According to r2SCAN, nitrogen substituting for oxygen in amorphous InGaZnO<sub>4</sub> with a low density of 4.75 g/cm³ (at an O site with original bond lengths of 1.86 and 1.89 Å (Ga–O) and 2.23 Å (In–O), E<sub>F</sub> at the CBM, relative to ½N<sub>2</sub> and ½O<sub>2</sub>) (remark: a learned potential made the glass; not checked against measurements, and a related check on crystals missed; one site in one model) has an E<sub>form</sub>, charge state -1 of 3.66 eV.
According to transition-state theory on r²SCAN+rVV10, a single Al atom adsorbed at a close-packed step of Mo(110) (remark: this method missed its lab check on barriers; the slab's magnetism may be an artefact) has a step-edge diffusion hop rate per path along the lower side of the step at 25 °C of 14000 s⁻¹, a step-edge diffusion hop rate per path along the lower side of the step at 100 °C of 730000 s⁻¹, a step-edge diffusion hop rate per path along the lower side of the step at 250 °C of 6.4e+07 s⁻¹ and a step-edge diffusion hop rate per path along the lower side of the step at 400 °C of 7.8e+08 s⁻¹.
At the ωB97M-V//ωB97X-D3(BJ) level, the gas-phase dissociation BHMe⁻ → BH⁻ + CH3 (remark: not checked against measurements) shows a dissociation energy (T = 0 K) of 3.47 eV.
According to DLPNO-CCSD(T)/CBS//B3LYP-D4 plus ωB97M-V/SMD solvation, the aqueous cleavage of the Si-N bond of Si(NH2)2F-NHSiH3 (a cluster model of silicon nitride) by H3PO4 (no further explicit waters, etchant at 1 mol/L, an alternative to the lowest path found, associative path) (remark: this method missed its lab check; ωB97M-V's Si-N barriers are far below those from measured etch rates) has a ΔG‡ at 25 °C (maximum rise in G from the reactants or any prior minimum) of 54.0 kJ/mol.
At the r²SCAN+rVV10 level, an isolated slab of 4 cation layers cleaved from bulk rutile TiO<sub>2</sub> (P42/mnm) along the (101) plane (before adsorption) (remark: not checked against measurements) shows a cation interlayer distance d_1,2, counted from the surface and averaged over the two sides of the slab of 2.339 Å and a cation interlayer distance d_2,3, counted from the surface and averaged over the two sides of the slab of 2.594 Å.
At the DD-PBE0 level, the N-for-O substitution in amorphous In-Zn oxide with 1 In to every 2 Zn (O site, d(O–Zn) = 2.02, 2.04 Å and d(O–In) = 2.09, 2.16 Å in the pristine structure) (remark: a learned potential made the glass; not checked against measurements, and a related check on crystals missed; one site in one model) shows an energy change on filling the oxygen vacancy from ½N<sub>2</sub> (charge 0 before and -1 after, Fermi level at the conduction band edge, negative if favourable) of 0.94 eV and an energy change on filling the oxygen vacancy from ½N<sub>2</sub> (charge +2 before and -1 after, Fermi level at the conduction band edge, negative if favourable) of 0.88 eV.
According to rev-vdW-DF2, Al(CH<sub>3</sub>)<sub>2</sub>(ads) on Ru(10-15) (remark: some starts fell apart, so it may be short-lived) has a minimum bond length from adsorbed-species aluminum to surface ruthenium of 2.54 Å, a minimum bond length from adsorbed-species carbon to surface ruthenium of 2.19 Å, an Al–C bond distance in the adsorbate of 2.29 Å and a longest C-H bond length in the adsorbate of 1.12 Å.
At the optB86b-vdW on r²SCAN geometries level, Fe diffusion via vacancies in NiAl (nickel monoaluminide) (space group No. 221) (occupying the Ni lattice site, associated with a missing Ni atom) (remark: not checked against measurements) shows an E<sub>b</sub>(solute–vacancy), with E<sub>b</sub> > 0 for attraction of 0.03 eV.
According to rev-vdW-DF2//r²SCAN+rVV10, the etch step Br2(g) → Br (on 1 Al) + Br (on 1 O) (Br2 breaking its Br-Br bond) on adsorbate-free α-Al<sub>2</sub>O<sub>3</sub>(0001) (supercell cross-section 1.37 nm²) (remark: not checked against measurements) has an E(TS) − E(adsorbed reactants) of 0.40 eV, a barrier height relative to the separated reactants of -0.37 eV and a reverse barrier (from the adsorbed state) of 0.41 eV.
According to HSE06 + transition-state theory with r²SCAN prefactors, an O vacancy in amorphous Ga-Zn oxide (Ga:Zn = 1:5) (150-atom sample no. 2) (remark: a learned potential made the glass; not checked against measurements) has a log10 of the defect diffusion coefficient in cm²/s for charge state +2 at 100 °C of -24.4, a log10 of the defect diffusion coefficient in cm²/s for charge state +2 at 200 °C of -19.4, a log10 of the defect diffusion coefficient in cm²/s for charge state +2 at 300 °C of -16.2 and a log10 of the defect diffusion coefficient in cm²/s for charge state +2 at 400 °C of -13.9.
At the r²SCAN with spin–orbit coupling + Boltzmann transport with a constant relaxation time level, NaHg (space group No. 63) (r2SCAN-relaxed structure, c < a < b) (remark: the same calculation in r2SCAN missed its lab check on Hall coefficients for a constant mean free path; so anisotropic that a polycrystal's value can lie far from the mean) shows a normal Hall coefficient at 295 K (low field along a, negative for n-type conduction) of -0.534 ×10⁻¹⁰ m³/C, an ordinary Hall coefficient for B ∥ b and ω<sub>cτ</sub> ≪ 1 at 295 K (R<sub>H</sub> < 0 for electrons) of -3.19 ×10⁻¹⁰ m³/C, a 295 K low-field ordinary Hall coefficient (B along c, electrons negative, holes positive) of -3.21 ×10⁻¹⁰ m³/C and an ordinary R<sub>H</sub> at 295 K (low-field limit, directional average, negative if electron-like) of -2.31 ×10⁻¹⁰ m³/C.
At the r2SCAN level, V_O in Pt(111)/a-ZrO<sub>2</sub>/Pt(111) (at interface 2, 2.1 Å away from the last atomic plane of the electrode, bonded to 1×Pt and 3×Zr, 9.9×10¹³ cm⁻²) (remark: one site in one model; includes a wider rearrangement of the stack; not checked against measurements) shows an E<sub>form</sub> (E<sub>F</sub> = electrode Fermi level, μ referenced to molecular O<sub>2</sub>) of 2.59 eV, a scavenging energy for moving this site's O to an interstitial site inside the electrode (negative = favourable) of 3.50 eV and an energy to move O from this site to the nearer interface (negative if favorable) of 1.30 eV.
According to r²SCAN on HSE06 geometries, C incorporated on the O sublattice (C<sub>O</sub>) in β-gallium oxide (space group No. 12) (charge +3, spin 1/2, on the O site with 3 Ga at a mean 1.91 Å, about C1 symmetry, nucleus: Ga with 4 O at 1.79 to 1.94 Å, 2.67 Å from the atom with the most spin) (remark: this charge is never the stable one; the isotropic part lacks core polarization; in a test radical the isotropic part was over 25% off the all-electron value) has an isotropic hyperfine parameter a(⁶⁹Ga) of 90.9 MHz and an anisotropic part (A∥ − a<sub>iso</sub>)/2 of the ⁶⁹Ga hyperfine interaction of 4.93 MHz.
At the PBEsol + Boltzmann transport with a constant relaxation time level, Na<sub>2</sub>PdH<sub>2</sub> (space group No. 139) (at the r2SCAN equilibrium geometry) (remark: the same calculation in r2SCAN missed its lab check on Hall coefficients for a constant mean free path; so anisotropic that a polycrystal's value can lie far from the mean) shows a normal Hall coefficient at 295 K (low field along a, negative for n-type conduction) of -29.3 ×10⁻¹⁰ m³/C, a 295 K low-field ordinary Hall coefficient (B along c, electrons negative, holes positive) of -9.89 ×10⁻¹⁰ m³/C and an ordinary R<sub>H</sub> at 295 K (low-field limit, directional average, negative if electron-like) of -22.8 ×10⁻¹⁰ m³/C.
At the harmonic transition-state theory on r²SCAN+rVV10//rev-vdW-DF2 level, the elementary step *HF → *F + *H on the Al/Rh-terminated (110) surface of RhAl (remark: the same calculation in rev-vdW-DF2 missed its lab check on barriers) shows a log10 of the forward rate constant in s⁻¹ at 200 °C of 11.5, a log10 of the forward rate constant in s⁻¹ at 300 °C of 11.5, a log10 of the forward rate constant in s⁻¹ at 400 °C of 11.4, a common logarithm of the rate constant of the back reaction in s⁻¹ per site, at 300 °C and unit coverages of 1.2 and a log10 of the reactive sticking probability at 300 °C of -0.3.
According to r2SCAN, Na in solid solution in W (tungsten) (space group No. 229) (remark: this method missed its lab check on differences between solutes) has an equilibrium vacancy-mechanism diffusion activation energy Q, measured from its lowest-energy site of 5.15 eV.
At the r²SCAN+rVV10 level, the band of the O-H stretch of OH bonded to Si (one mode per cell) at the reacting site after the step Mo(CO)6 → Mo(CO)5* + CO on α-cristobalite SiO2(101) with 4.9 single silanols per nm² (1.6 nm² cell) (remark: not checked against measurements; the product may have lower forms) shows an IR intensity per cell with the field normal to the surface of 44 km/mol.
According to HSE06-D3(BJ)//r²SCAN+rVV10, the etch step (*N)2(*NH)SiCl + HF(g) → (*N)2(*NH)SiF + HCl(g) (HF replacing Cl) on β-Si3N4(0001) with 6.0 Cl and 6.0 NH per nm² (1.50 nm² cell) (remark: one edge is a state of the slab's back) has a lowest unoccupied energy level of the slab relative to vacuum after the reaction step and removal of any gaseous product of -2.09 eV.
According to RPBE-D3//r²SCAN+rVV10, GeH<sub>4</sub> on the unpassivated (111) face of bixbyite-phase In<sub>2</sub>O<sub>3</sub> (coverage 0.56 per nm², reacted: split into GeH3 (on O) and H (on O), 1 Ge-H bond opened) (remark: not checked against measurements; electrons probably enter the slab's conduction band, so it's sensitive to the cell and method; other products may be lower) has an E<sub>ads</sub> for reactive adsorption from the gas phase (negative if exothermic) of -0.80 eV.
According to RPBE on r²SCAN+rVV10 geometries, isolated Ti atom on free-standing monolayer 1H-MoS<sub>2</sub> containing a tilt grain boundary of misorientation angle 21.8° made of 5- and 7-membered rings with Mo-Mo homoelemental bonds (remark: not checked against measurements; assumes that the spin changes freely; leaving the opening costs more) has a through-sheet diffusion barrier from where the atom lands of 1.17 eV.
At the rev-vdW-DF2 level, CH<sub>3</sub>Br(ads) → CH<sub>3</sub>(ads) + Br(ads) on Si-terminated NbSi<sub>2</sub>(10-12) shows a C-Br bond length in the transition state (breaking bond) of 2.66 Å, a rigid-slab imaginary frequency at the first-order saddle point, given as a positive number of 250 1/cm, a transition-state net Bader charge of the adsorbate of -0.43 e and a ZPVE correction to the forward barrier height of -0.10 eV.
At the HSE06 on r²SCAN+rVV10 geometries level, a (001) superlattice of rutile TiO2 and GeO2 (7 and 1 cation planes in turn, stress-free) (remark: not checked against measurements) shows a ΔE relative to 0.875 TiO<sub>2</sub> (rutile) + 0.125 GeO<sub>2</sub> (rutile) of 31.5 meV per formula unit.
According to r²SCAN-D4//ωB97X-D3(BJ), the gas-phase dissociative ionization e⁻ + disilazane → NSi2H6 + H⁺ + 2 e⁻ (remark: not checked against measurements) has a thermochemical threshold at 0 K of 18.03 eV.
At the PBEsol on r²SCAN geometries level, Al incorporated on the Ti sublattice (Al<sub>Ti</sub>) in TiB<sub>2</sub> (titanium diboride) (space group No. 191) (remark: not checked against measurements; may not be converged with the cell's size) shows a dissolution energy of Al with elemental bulk Al and Ti as reference states of 3.45 eV.
According to PBEsol ΔSCF on r²SCAN+rVV10 geometries, a Cl atom (in ClMoO2; bonded to Mo) of the adsorbed product of the step Si-H* + MoO2Cl2 → Si-MoO2Cl* + HCl on Si(100)-(2×1), with one H on each dimer atom (coverage 0.85 per nm²) (remark: its lab check passed, but had no case like this; the product may have lower forms; less sure, as electrons probably drifted into a level that the hole pulls down) has a Cl 2p3/2 binding energy (referenced to the vacuum level of the adsorbate-free surface, calibrated to one measured line) of 203.97 eV.
According to transition-state theory with Eckart tunneling on ωB97M-V//ωB97X-D3(BJ), the gas-phase silylation Ru(C2H5)Cp(CO)2 + SiH4 → Ru(C2H5)(SiH3)(CO)2 + CpH (remark: not checked against measurements) has a log10 k at 100 °C (high-pressure limit, k in cm³ molecule⁻¹ s⁻¹) of -39.7, a log10 k at 200 °C (high-pressure limit, k in cm³ molecule⁻¹ s⁻¹) of -34.2, a log10 k at 300 °C (high-pressure limit, k in cm³ molecule⁻¹ s⁻¹) of -30.5 and a log10 k at 400 °C (high-pressure limit, k in cm³ molecule⁻¹ s⁻¹) of -27.9.
At the r²SCAN+rVV10 level, tetragonal (P42/nmc) ZrO2 with Ce on 3.12% of the cation sites (stress-free, one quasi-random Zr31CeO64 cell) (remark: this method missed its lab check) shows an average clamped static dielectric constant of 48.1, a lowest principal static κ at fixed strain of 18.8, an intermediate principal low-frequency dielectric constant at constant strain, ionic plus electronic of 62.3 and a largest principal static relative permittivity ε^S of 63.3.
According to r²SCAN on r²SCAN+rVV10 geometries, a Si atom (in C4H12NSi; bonded to N and 2 C, and to Ti of the surface) of the adsorbed product of the step SiMe2(NMe2)2 → SiMe2(NMe2)* + NMe2* on clean TiN(100) (θ = 0.86 nm⁻²) (remark: the product may have lower forms; the hole is probably overscreened in this small cell) has a q<sub>Bader</sub>(Si) with the core hole (hole charge included) of 1.24 e and a change in adsorbate Bader electron population from the ground state to the core-hole state (overestimates electron transfer) of 0.65.
According to B2GP-PLYP-D3(BJ)//ωB97X-D3(BJ), the gas-phase dissociative electron attachment e⁻ + RhMe(CO)3 → RhMe(CO)2⁻ + CO (remark: not checked against measurements) has a thermochemical threshold at 0 K of 0.05 eV.
According to r2SCAN, a Ga atom (bonded to 4 O; 3.23 Å from the defect) at an O vacancy (charge +2; the missing O was bonded to 4 In; nearest metals In at 2.0 Å, In at 2.2 Å, In at 2.5 Å, Ga at 3.2 Å and In at 3.5 Å) in amorphous In-Ga mixed oxide with a molar In-to-Ga ratio of 1:2 (remark: such values missed their lab check; a learned potential made the glass; includes a lasting rearrangement of the glass) has a gallium-71 quadrupolar coupling C_Q of 3.4 MHz and an EFG tensor asymmetry of 0.82.
According to r2SCAN, an O atom (neighbours Ga at 1.90 Å (which has 4 O), Zn at 2.03 Å (4 O), Ga at 2.03 Å (5 O), In at 2.19 Å (5 O); 2.37 Å from the defect) at an O vacancy (charge +1; the missing O was bonded to 1 In and 2 Ga; nearest metals Ga at 1.8 Å, In at 2.1 Å, Ga at 2.6 Å, Ga at 3.4 Å and Ga at 3.7 Å) in In-Ga-Zn oxide (amorphous, 2:3:1 metal atomic ratio) (remark: a learned potential made the glass; this form is never the stable one in HSE06) has a s-orbital spin population in the atom's PAW sphere of 0.009 electrons and a p contribution to the atom's net spin in its projector augmented-wave (PAW) sphere of 0.036 electrons.
According to r²SCAN+rVV10, the coincidence interface of B20 CoSi(001) with two sheets of graphene (4:15 interface supercell, layers twisted by 15°, graphene lattice strained 0.8% and -3%) (remark: the same calculation in r2SCAN missed its lab check; an idealized interface; the interface was relaxed in a higher electronic state) has a work of adhesion of the interface of 0.43 J m⁻².